Calculated properties

crystal & case & functional & remark & binding energy (positive if bound) relative to 2 separate atoms of interstitial H 5.8 Å into the amorphous InGaZn4O7 (Fermi level at the VBM of amorphous InGaZn4O7) [eV] & binding energy (positive if bound) relative to 2 separate atoms of interstitial H 5.8 Å into the amorphous InGaZn4O7 (Fermi level at the CBM of amorphous InGaZn4O7) [eV] \\
\hline
oxygen vacancy with 2 incorporated hydrogen atoms near the interface of amorphous HfO2 on amorphous InGaZn4O7 & 1.8 Å into the a-InGaZn4O7 from interface 1 & HSE06 hybrid DFT & one site in one model; a lower structure may be missing; the passivant doesn't stay bonded at the defect; not checked against measurements & 0.68 & 0.68 \\